First-principles data

Q: What does DFT (r2SCAN) give for SrLaPt2Sb2 [Imm2]?
A: The mean atomic volume is 26 Å3/atom.

Q: What does PBE+D3 give for BiBa2SbI2 [P-4m2]?
A: The ρ_calc is 6.40 g/cm3 and the DOS at the Fermi level is 0.13 per eV per atom.

Q: What does DFT (r2SCAN) give for Cu2CaLi3 [Cmmm]?
A: The magnetic moment per atom is 0.0 μ_B/atom.

Task: estimate the DFT (r2SCAN) result for lithium phosphide [Fm-3m].
Answer: magnetic moment per atom 0.0 μ_B/atom

Task: estimate the DFT (PBEsol) result for CdAu2Rb2 [Immm].
Answer: intrinsic resistivity at 300 K 15 micro-ohm cm

Q: What does DFT (r2SCAN) give for Nb3Al2Li3O12 [R-3]?
A: The mean atomic volume is 10 Å3/atom.

Task: estimate the r2SCAN+rVV10 with independent particles and HSE06's gap, at long wavelengths result for BiCaNaSe3 [Cm] (gap: HSE06, wavelength: 1550, thickness: 500).
Answer: static refractive index in the independent-particle approximation 2.98 and Δn(ω→0) in the IPA 0.413

Task: estimate the DFT (r2SCAN) result for La2FeN3 [Immm].
Answer: maximum local magnetic moment 2.33 Bohr magnetons, magnetization 0.00 T and ferromagnetic stabilization energy relative to the lowest competing magnetic order -150 meV per magnetic atom

Task: estimate the r2SCAN+rVV10 result for AgZnMoO5H [Pnma].
Answer: magnetic moment per atom 0.0 μ_B/atom

Task: estimate the DFT (r2SCAN) result for RhRbP [P4/nmm].
Answer: intrinsic resistivity at 300 K 24 micro-ohm cm

Q: What does DFT (r2SCAN) give for AcPO4 [I41/a]?
A: The mean atomic volume is 13 Å3/atom.

Q: What does DFT (PBEsol) give for ZrNi2Sb [P6_3/mmc]?
A: The intrinsic resistivity at 300 K is 52 micro-ohm cm.